Compound & Space group & System & Theory & Remark & Result \\
\hline
amorphous Ti$_{47}$N$_{33}$O$_{20}$ (a-Ti$_{47}$N$_{33}$O$_{20}$) & - & spin-degenerate calculation & DFT (r2SCAN) & not checked against measurements; a learned potential made the glass; rough, from one cell & bulk modulus 180 GPa \\
W & Im-3m & - & DFT (r2SCAN) & - & bulk modulus (uniform strain with no internal relaxation) 321 GPa \\